Within r2SCAN+rVV10, the etch step (*O)3Si(OSi(CH3)3) + HF(g) + NH3(g) → (*O)2SiF(OSi(CH3)3) + *OH + NH3(g) (HF breaking the Si-O back bond, with NH3 as the proton's relay) on amorphous SiO₂ terminated by -OSi(CH₃)₃ at 2.1 nm⁻² and -OH at 2.1 nm⁻² (at the Si atom initially coordinated to four O atoms at 1.59, 1.61, 1.65 and 1.65 Å, breaking the 1.61 Å bond, 1.45 nm² supercell) (remark: this method missed its lab check on barriers; one patch of a glass that a learned potential made; one site of one small amorphous model) is found to have an E_a (from the adsorbed state) of 0.86 eV, a transition-state energy minus the sum of the isolated reactant energies of -0.69 eV and a reverse barrier from the adsorbed products of 0.22 eV.
The etch step ClF3(g) → ClF (near the surface, with no covalent bond to it) + F (held as an anion, near the surface but with no covalent bond to it) + F (on the site's own Si), with the surface's Si-Si parted (the first reaction of ClF3 near the Si-Si dimer bond of (*Si)2(*SiCl)SiCl) on Si(100)(2×1) with two Cl atoms per dimer (one on each Si) (lateral cell size: 1.18 nm²) was studied in r2SCAN+rVV10 (remark: this method missed its lab check on barriers; a spin crossing wasn't calculated; another bond may react more easily; the path was followed in a higher electronic state), where its E_a (from the adsorbed state) equals 0.27 eV, its transition-state energy minus the sum of the isolated reactant energies equals -0.03 eV, its reverse barrier height equals 0.81 eV and its overall energy barrier (largest rise from any state to a later one) equals 0.27 eV.
The reaction N-Ga(NMe2)2* + NH3 → N-Ga(NH2)(NMe2)* + HNMe2 (co-reactant's ligand exchange; following N-H* + Ga(NMe2)3 → N-Ga(NMe2)2* + HNMe2; the grafted Ga is bonded to one NH and one NH2 of the surface) on GaN(10-10), with one NH2 on each top Ga and one H on each top N (0.99 nm² cell) was studied in HSE06-D3(BJ)//r2SCAN+rVV10 (remark: r2SCAN+rVV10 missed its lab check on barriers; a higher saddle may lie on the way), where its activation energy E_a measured from the adsorbed state equals 0.82 eV, its energy of the activated complex with the isolated reactants taken as zero equals 0.17 eV and its reverse barrier from the adsorbed products equals 0.32 eV.
Within ωB97M-V//r2SCAN+rVV10, the reaction O-H* + O-AlMe(OiPr)* → (O)2Al(OiPr)* + CH4 (later ligand exchange; following O-H* + AlMe2(OiPr) → O-AlMe(OiPr)* + CH4; the grafted Al is bonded to one O and one OH of the surface) on hydroxylated m-HfO₂(-111), OH_t = 2.3 nm⁻² and OH_br = 2.3 nm⁻² (t = terminal, br = bridging) (1.31 nm² simulation cell) (remark: r2SCAN+rVV10 missed its lab check on barriers) is found to have a ΔE‡ of 1.91 eV and a reverse barrier from the adsorbed products of 1.12 eV.
Within r2SCAN+rVV10, the reaction As(CH3)3(g) → As(CH3)2* + CH3* (dissociative adsorption; As(CH3)2 goes to the P atom and CH3 to the Ga atom) at two bonded surface atoms (bare Ga and bare P) on clean GaP(110) (1.25 nm² cell) (remark: this method missed its lab check on barriers; a higher saddle may lie on the way) is found to have an activation energy E_a measured from the adsorbed state of 2.54 eV, an energy of the activated complex with the isolated reactants taken as zero of 1.26 eV and an activation barrier for the reverse reaction of 2.52 eV.
The reaction O-H* + AlMe2(OiPr) → O-AlMe(OiPr)* + CH4 (first ligand exchange) on hydroxylated m-ZrO₂(-111) with 4.5 bridging OH per nm² (computational cell spanning 1.33 nm^2) was studied in HSE06-D3(BJ)//r2SCAN+rVV10 (remark: r2SCAN+rVV10 missed its lab check on barriers), where its activation energy E_a measured from the adsorbed state equals 0.69 eV, its energy of the activated complex with the isolated reactants taken as zero equals -2.71 eV and its reverse barrier from the adsorbed products equals 1.68 eV.
The etch step (*Ge)(*GeH)2GeBr + HF(g) → (*Ge)(*GeH)GeBrF + *GeH2 (HF breaking the Ge-Ge chain bond) on Ge(110), with one H on each top Ge atom (1.36 nm² cell) was studied in HSE06-D3(BJ)//r2SCAN+rVV10 with a ωB97M-V cluster correction (remark: r2SCAN+rVV10 missed its lab check on barriers), where its E_a (from the adsorbed state) equals 2.73 eV, its transition-state energy minus the sum of the isolated reactant energies equals 2.47 eV and its reverse barrier height equals 1.41 eV.
The ligand transfer O* + Hacnac → O-H* + acnac* (acnac = 4-iminopent-2-en-2-olate), which hands acnac to a top Mg atom (originally bonded to 5 O) on clean MgO(100) slab (in-plane supercell area: 1.41 nm2) was studied in r2SCAN+rVV10 (remark: not checked against measurements; the ligand ends on another atom), where its E_a from the adsorbed state equals 0.36 eV, its relative energy of the transition state, with the separated reactants as zero equals -0.79 eV, its activation energy of the reverse reaction equals 0.10 eV and its overall barrier (largest rise from any state to a later one) equals 0.36 eV.
Within HSE06-D3(BJ)//r2SCAN+rVV10, the reaction O-La(iPrCp)2* + H2O → O-La(iPrCp)(OH)* + iPrCpH (co-reactant's ligand exchange; following O-H* + La(iPrCp)3 → O-La(iPrCp)2* + iPrCpH; the grafted La is bonded to one O and two OH of the surface) on hydroxylated hexagonal La2O3(0001), with 10.0 OH per nm² (1.20 nm² cell) (remark: r2SCAN+rVV10 missed its lab check on barriers; the barrier may be largely the molecule's release from another site) is found to have an E_a from the adsorbed state of 0.86 eV, a ΔE‡ measured from the infinitely separated reactants of 0.16 eV and a reverse barrier from the adsorbed products of 0.13 eV.
Within HSE06-D3(BJ)//r2SCAN+rVV10, the reaction PH3(g) + CH3* → PH2* + CH4(g) (exchange with a surface group; the molecule's H atom bonds to the surface group's C atom, and the rest of the molecule stays on the surface) at a surface In atom on otherwise clean (110)-oriented InSb surface (adjacent Sb-H group, surface supercell of 1.80 nm²) (remark: not checked against measurements) is found to have an E_a from the adsorbed state of 1.17 eV, a ΔE‡ measured from the infinitely separated reactants of 0.34 eV and a reverse barrier from the adsorbed products of 1.38 eV.
Within HSE06-D3(BJ)//r2SCAN+rVV10, the ligand transfer F* + AlH(CH3)2 → H* + AlF(CH3)2, which hands H to a top Li atom (originally bonded to 5 F) on LiF(100) (1.18 nm² cell) (remark: r2SCAN+rVV10 missed its lab check on barriers; no saddle was found; the ligand ends on another atom) is found to have an E_a from the adsorbed state of 2.18 eV.
The reaction O-H* + AlMe3 → O-AlMe2* + CH4 (first ligand exchange) on chlorinated α-Al₂O₃(0001) bearing 5.1 nm⁻² terminal Cl and 5.1 nm⁻² bridging OH (computational cell spanning 1.37 nm^2) was studied in rev-vdW-DF2//r2SCAN+rVV10 (remark: r2SCAN+rVV10 missed its lab check on barriers), where its activation energy E_a measured from the adsorbed state equals 1.23 eV, its energy of the activated complex with the isolated reactants taken as zero equals 0.75 eV, its reverse barrier from the adsorbed products equals 2.68 eV and its overall ΔE‡ including the desorption step (greatest rise from any state to any that follows it) equals 1.23 eV.
The ligand transfer F* + HBr → Br* + HF, which hands Br to a top Hf atom (originally bonded to 6 F) on (100) HfF₄ surface (in-plane supercell area: 1.52 nm2) was studied in rev-vdW-DF2//r2SCAN+rVV10 (remark: r2SCAN+rVV10 missed its lab check on barriers; a lower path may exist), where its E_a from the adsorbed state equals 0.54 eV, its relative energy of the transition state, with the separated reactants as zero equals 0.03 eV and its reverse barrier from the adsorbed products equals 0.13 eV.
Within r2SCAN+rVV10, the reaction F* + H* → HF(g) (recombinative desorption) at neighbouring atoms of two dimers in one row (Si-F and Ge-H) on otherwise clean Si(001)-2×1 (2.36 nm² cell) (remark: this method missed its lab check on barriers; the reference surface relaxed to a lower form) is found to have a reaction barrier of 2.53 eV, a reverse barrier from the adsorbed products of 0.10 eV and an overall ΔE‡ including the desorption step (greatest rise from any state to any that follows it) of 2.57 eV.
The etch step (*N)2(*NH)SiF + HCl(g) + NH3(g) → (*N)2SiClF···*NH2 + NH3(g) (HCl adding across the Si-N back bond (to *NH), with NH3 as the proton's relay) on β-Si₃N₄(0001) with surface group densities of 6.0 nm⁻² for NH₂ and 6.0 nm⁻² for NH (lateral cell size: 1.50 nm²) was studied in RPBE//r2SCAN+rVV10 (remark: r2SCAN+rVV10 missed its lab check on barriers; a higher saddle may lie on the way; a proton is already shared or passed in the adsorbed state; the saddle covers only a later part of the step), where its E_a (from the adsorbed state) equals 3.17 eV.
The reaction GeH4(g) → GeH3* + H* (dissociative adsorption; GeH3 goes to the N atom and H to the In atom) at two top atoms that face each other across a trough (bare In and bare N) on clean InN(10-10) (1.61 nm² cell) was studied in RPBE//r2SCAN+rVV10 (remark: r2SCAN+rVV10 missed its lab check on barriers), where its E_a from the adsorbed state equals 0.31 eV, its ΔE‡ measured from the infinitely separated reactants equals 0.35 eV, its activation energy of the reverse reaction equals 1.06 eV and its overall energy barrier (largest rise from any state to a later one) equals 0.35 eV.